First-principles data

MoZr3C4 in C2/m, monoclinic was studied in r2SCAN, where its mean atomic volume equals 12.2 Å³ per atom.
When ThBC (P4122) is measured, the density is 9.47 g/cm³ (from unit cell). ThBC in C2/m, monoclinic was studied in r2SCAN+rVV10, where its D_calc equals 9.34 g/cm^3, its energy relative to competing phases equals 6 meV atom⁻¹, its energy of cohesion equals 7.37 eV per atom and its DOS at EF equals 0.36 per eV per atom.